Simulation summary

With HSE06, we obtain for Li$_{3}$RhO$_{4}$ [Cmmm] ((010)-plane biaxial strain: +2%) a maximum zone-centre vibrational frequency of the computational cell of 722.7 cm⁻¹, a maximum atom-resolved spin moment of 0.991 μ_B, an E$_{strain}$ of 3.453 meV atom⁻¹ and a mean in-plane stress σ$_{∥}$ (positive = tensile) of 3.055 GPa.
Calculations on Ir2RhCo2 [Cmcm] with PET-OMat-S (machine-learned potential) yield a shear modulus (VRH average) of 149.8 GPa, a VRH Young's modulus of 367.2 GPa, a maximum zone-centre vibrational frequency of the computational cell of 245.1 cm⁻¹, a mixing energy relative to Rh$_{3}$Co$_{2}$ and Ir$_{3}$Co$_{2}$ in the I4/mmm structure of -5.689 meV atom⁻¹, a ν$_{VRH}$ of 0.225 and an isotropic aggregate V$_{P}$ of 5.214 km/s.
With GFN1-xTB (tight binding), we obtain for ordered Ge$_{0.3}$Si$_{0.7}$ [R3m] (+1.5% biaxial (0001) strain at constant perpendicular cell length) an E$_{strain}$ of 5.851 meV atom⁻¹ and a mean in-plane stress σ$_{∥}$ (positive = tensile) of 2.634 GPa.
With MVS, we obtain for Ag$_{3}$SbO$_{4}$ [R3c] a mean density of states in a window of roughly ±0.4 eV centred on E$_{F}$ of 0.348 states/eV per atom.
With MACE-MPA-0 (machine-learned potential), we obtain for Y6BiO12 [R-3] (-3% biaxial strain in the (11-20) plane) an E$_{strain}$ of 18.91 meV atom⁻¹ and a mean in-plane stress σ$_{∥}$ (positive = tensile) of -7.219 GPa.
With revTPSS, we obtain for hexagonal diplatinum silicide a theoretical E$_{gap}$ of 0.00 eV.
With MACE-MPA-0 (machine-learned potential), we obtain for GaAlNP [Pmn2$_{1}$] (remark: without LO-TO splitting) a highest Γ-point phonon frequency of 522 cm⁻¹.
Calculations on GaPO4 [I-4] with PET-OMAD-S (machine-learned potential) yield a shear modulus (VRH average) of 21.81 GPa, a VRH Young's modulus of 50.45 GPa, a C11 of 56.32 GPa, a C12 of -9.20 GPa, a C13 of 20.50 GPa and a C33 of 54.74 GPa.
Calculations on sodium nickel oxide [P2$_{1}$/c] with PET-OMat-S (machine-learned potential) (remark: without LO-TO splitting) yield a highest Γ-point phonon frequency of 550 cm⁻¹.
With r²SCAN, we obtain for ordered Ti$_{2}$Mg$_{0.75}$Cd$_{0.25}$ [C2/m] (remark: doubtful: the average over energy may be far from the value at the Fermi level itself, and can even change the other way) a mean density of states in a window of roughly ±0.4 eV centred on E$_{F}$ of 0.639 states/eV per atom.
Calculations on HgGa$_{2}$PbCl$_{4}$ [C2/m] with r²SCAN yield a theoretical E$_{gap}$ of 1.82 eV.
With HISS, we obtain for Ag$_{3}$AsSe$_{4}$ [P-43m] (remark: without LO-TO splitting) a highest Γ-point phonon frequency of 283 cm⁻¹.